Simulation summary

We ran PBEsol on r²SCAN+rVV10 geometries on a freestanding HfO2 membrane with (100) faces and 6 cation layers, derived from the polar oIII polymorph (Pca2_1) (polar axis along c, 1×2 supercell, clean surfaces, 2 In substituting for Hf in the second cation layer, 1 O vacancy, both per 51 Å² supercell) (remark: the same calculation in r2SCAN+rVV10 missed its lab check; the doped film is only metastable with the dopants in the middle; includes a rearrangement of a face with the dopants in the middle) and found that its segregation energy per In atom from the film center, negative if favored is -0.150 eV per In.